Computed values

Crystal	Space group	Case	Method	Remark	Substitutional energy [eV]
ZnGeO3	Pnma	Mo substituting for Ge, 1 in 8	HSE06	-	-0.22
orthorhombic Ge₃Si	Pmc2₁	gallium-for-germanium substitution (Ga_Ge) (site 3 of 3), on 1 of 24 sublattice sites	vdW-DF-cx	doubtful: it includes the strain energy of another functional's geometry	0.22